{"formula": "low-k organosilicate glass (SiCOH) with a 2:3 CH3:Si ratio (Si27C18O45H54 supercell)", "case": "reaction Si-O + CH3OH → Si-OCH3 + H-O of one molecule with one Si-O bond, at one 1.63 Å bond picked for a low transition state, with the attacked Si bonded to 4 O, and the leaving O to 2 Si at an angle of 134° to the bond, at the transition state", "xc": "r²SCAN+rVV10", "remark": "the glass is a bond-switching model", "QTAIM charge of the attacked Si center [e]": 3.26, "net atomic charge of the leaving O from Bader analysis [e]": -1.56, "AIM charge on the oxygen atom from the reactant molecule [e]": -1.32, "net Bader charge on the transferring H [e]": 0.66}
{"formula": "organosilicate glass (SiCOH) with one methyl group to each Si (modelled as Si22C22O33H66)", "case": "reaction Si-O + HCl → Si-Cl + H-O of one molecule with one Si-O bond, at one 1.61 Å bond picked as typical, with the attacked Si bonded to 3 O and 1 C, and the leaving O to 2 Si at an angle of 149° to the bond, with the molecule beside it, before it reacts", "xc": "r²SCAN+rVV10", "remark": "the glass is a bond-switching model", "QTAIM charge of the attacked Si center [e]": 3.15, "net atomic charge of the leaving O from Bader analysis [e]": -1.65, "AIM charge on the chlorine atom from the reactant molecule [e]": -0.42, "net Bader charge on the transferring H [e]": 0.39}
{"formula": "Si36N22C28H54 model of a-SiCN:H at 39 at% H", "case": "reaction Si-N + NH3 → Si-NH2 + H-N of one molecule with one Si-N bond, at one 1.79 Å bond picked for a low product, with the attacked Si bonded to 4 N, and the leaving N to 3 Si at angles of 112° and 127° to the bond, at the transition state", "xc": "r²SCAN+rVV10", "remark": "the glass is a bond-switching model", "QTAIM charge of the attacked Si center [e]": 3.09, "net atomic charge of the leaving N from Bader analysis [e]": -2.17, "AIM charge on the nitrogen atom from the reactant molecule [e]": -1.49, "net Bader charge on the transferring H [e]": 0.49}
{"formula": "Si40C44H60 model of a-SiC:H at 42 at% H", "case": "reaction Si-CH3 + NH3 → Si-NH2 + CH4 of one molecule with one Si-CH3 bond, at one 1.85 Å bond picked for a low transition state, with the attacked Si bonded to 4 C, and the leaving C to 3 H and 1 Si at angles of 105°, 111° and 116° to the bond, with the molecule beside it, before it reacts", "xc": "r²SCAN+rVV10", "remark": "the glass is a bond-switching model", "QTAIM charge of the attacked Si center [e]": 2.78, "net atomic charge of the leaving C from Bader analysis [e]": -0.76, "AIM charge on the nitrogen atom from the reactant molecule [e]": -1.22, "net Bader charge on the transferring H [e]": 0.41}